With GGA-PBE, we obtain for cubic Zr₄Sr₃BaO₁₂ [Im-3m] an electron band mass of 0.51 mₑ.
Calculations on chlorine incorporated on the sulfur sublattice in antifluorite lithium sulfide [Fm-3m] (5% Cl-doped) with revTPSS (remark: doubtful) yield a total magnetization of the cell of 0.001 μ_B and a highest spin magnetic moment among all atomic sites of 0.000 μ_B.
Calculations on Al4P2S3 [P-6m2] with PET-MAD-S 1.6 (machine-learned potential) yield a bulk modulus K of 82 GPa.
With BLYP, we obtain for orthorhombic ordered Sn₀.₅Ge₀.₅O₂ [Pmmm] a bulk modulus K of 144 GPa.
With GGA-PBEsol, we obtain for bismuth incorporated on the tellurium sublattice in a sheet of Hf₃S₂Se₂Te₂ (1 of 6 replaced) a substitutional energy of 1.65 eV.
Calculations on a sheet of HfZrSe2Te2 [P2/m] (1 layer) with rev-vdW-DF2 yield a work function Φ of 4.86 eV.
With SCAN, we obtain for a neutral Li interstitial in rutile SnO2 [P42/mnm] (24-atom cell, O-rich) (remark: doubtful: it includes the strain energy of another functional's geometry) a ΔEf of -1.23 eV.
With GGA-PBEsol, we obtain for a neutral silicon-on-magnesium antisite defect in bridgmanite (magnesium metasilicate) [Pnma] (pure-element reservoirs, 40-atom supercell) a ΔEf of 5.73 eV.